Computed values

At the PBE level, Dion–Jacobson layered perovskite CsLaNb2O7 (+2% uniaxial strain along [100], other dimensions held) shows an avg. NN distance r_NN of 2.133 Å, a d_min(O–first shell) of 1.786 Å and a longest O bond length in the first coordination shell of 2.239 Å.